MACE-MPA-0 (machine-learned potential) run on ordered Si0.5Ge1.5COS (P1) finished: isotropic shear modulus μ (Hill approximation) = 31.22 GPa, polycrystalline Young's modulus (Hill) = 75.60 GPa, maximum zone-centre vibrational frequency of the computational cell = 803.6 cm⁻¹, ΔE_mix vs. Cc Ge2COS and Cc Si2COS = -1.684 meV per atom, Poisson's ratio (Hill) = 0.211, polycrystalline P-wave velocity = 4.926 km/s
LDA run on (001)-oriented PY surface (Fm-3m), 8.4 Å thin film (remark: doubtful) finished: mean density of states in a window of roughly ±0.2 eV centred on E_F = 0.096 states/eV per atom
r2SCAN+rVV10 run on C40 TaSi2 (P6422), (0001) surface, 4.4 Å film (remark: doubtful: it includes the strain energy of another functional's geometry) finished: surface energy σ = 2.54 J/m²
AM05 run on O3TiV (R3c), neutral interstitial oxygen, 40-atom simulation cell (remark: not the ground state; doubtful: the moment doesn't fit the electron count, so bands are partly filled on this k-mesh) finished: total spin magnetic moment of the cell = 19.7 μ_B, largest local spin magnetic moment μ_spin = 2.117 μ_B